First-principles data

[DFT (PBEsol)] monoclinic Sr2BiSbO4BrCl (Pm), at 2 gigapascals: hole conductivity effective mass (directional harmonic mean) = 1.321 m0